Calculated properties

## CuAg₇ [Cmmm, orthorhombic], (1 0 0)-oriented surface, 19.4 Å film
GGA-PBEsol results
work function: 4.4 eV

## ZnAgMg₂Ba [I4mm, tetragonal], (1 0 0)-oriented surface, 9.1 Å film
HISS results
remark: doubtful: it includes the strain energy of another functional's geometry
surface energy: 0.6 J/m²

## Cu₂PSe₄ [I4̄2m, tetragonal], (1 0 1)-oriented surface, 14.5 Å film
r²SCAN results
surface energy: 0.3 J/m²

## AlNiPtLa [R3m, rhombohedral], Fe at the Al position, 1 in 8
GGA-PBEsol results
density of states within about 0.4 eV of the Fermi level: 0.607 states/eV per atom
spin polarisation near the Fermi level: -11.06 %
largest spin moment on one atom: 2.603 μB

## Co₄FeTa [F4̄3m, cubic], neutral Ta vacancy, 24-atom cell
HSE results
density of states within about 0.4 eV of the Fermi level: 0.455 states/eV per atom
spin polarisation near the Fermi level: -38.25 %
net spin moment of the cell: 39.74 μB
largest spin moment on one atom: 3.318 μB

## SbTeBr [P3m1, trigonal], isolated sheet, 1 layer
LAK results
hole mass (harmonic mean over directions): 0.751 m_e

## Zr5C4N [Immm], neutral C vacancy (site 2 of 2), 30-atom cell
r²SCAN+SOC results
density of states within about 0.4 eV of the Fermi level: 0.198 states/eV per atom

## Pb6S5 [C2/m], (110) surface, 17.6 Å film
DFT-LDA results
work function: 3.6 eV

## InScY₂N [P4/mmm, tetragonal]
DFT-LDA results
density of states within about 0.4 eV of the Fermi level: 0.491 states/eV per atom

## Sn₂FeLiO₆ [C2/c, monoclinic]
r²SCAN+rVV10 results
remark: not the ground state
largest spin moment on one atom: 4.031 μB

## Sn₂RhNiLa [P4/nmm, tetragonal], neutral antisite Rh on the Ni sublattice, 30-atom cell
r²SCAN results
density of states within about 0.4 eV of the Fermi level: 0.520 states/eV per atom

## Mg2Cd3Se5 [Cm], Sb substituting for Se (site 1 of 5), 1 in 15
PET-OMat-S (machine-learned potential) results
substitution energy: 2.3 eV

## Fe₂Ge [I4/mmm, tetragonal], (1 0 0)-oriented surface, 7.6 Å film
r²SCAN+rVV10 results
magnetic moment: 1.8 μB per atom

## Sn₃PbTe₄ [Cmmm, orthorhombic], Cu at the Sn position (site 1 of 2), 1 in 12
SevenNet-0 (machine-learned potential) results
substitution energy: 0.8 eV

## Ga₄P₃Sb [P1, triclinic], Sn at the Sb position, 1 in 4
r²SCAN results
substitution energy: 0.9 eV

## Zn₂CaCs₂SeS₃ [Cm, monoclinic]
r²SCAN results
electron effective mass: 0.31 electron masses

## VCrCsCl₆ [P312, trigonal], (112̄0)-oriented surface, 12.4 Å film
HSE results
electron affinity: 4.4 eV

## ZnO [Pbca], (010) surface, 9.6 Å film
optB88-vdW results
computed smallest direct gap: 1.502 eV
experimental value: bulk ZnO (wurtzite, P63mc): band gap 3.37 eV (bulk)

## Ga₅CoIr₆ [Immm, orthorhombic], neutral Ga vacancy (site 2 of 3), 24-atom cell, from the pure elements
OFR2 results
remark: doubtful: it includes the strain energy of another functional's geometry
formation energy: 1.5 eV

## Co₃C₂Se₂O₁₀ [C2/m, monoclinic], Ni at the Co position (site 1 of 2), 1 in 6
r²SCAN+rVV10 results
net spin moment of the cell: 17 μB
largest spin moment on one atom: 2.653 μB

## GaAl5P6 [P-4m2], neutral Ga-on-Al antisite (site 3 of 3), 48-atom cell
HSE results
computed widest gap near the Fermi level: 2.275 eV
computed gap between filled and empty levels: 2.275 eV

## AlHf₂N MAX phase
OFR2 results
density of states within about 0.2 eV of the Fermi level: 0.345 states/eV per atom

## IrTi₂WO₈ [Cmm2, orthorhombic]
PBEsol+DMFT results
largest lasting moment of a d shell in the paramagnet: 0.051 μB
largest instantaneous moment of a d shell: 1.187 μB

## TiAl3 [I4/mmm], V substituting for Ti (site 1 of 2), 12.5% V
HSE results
density of states within about 0.4 eV of the Fermi level: 0.283 states/eV per atom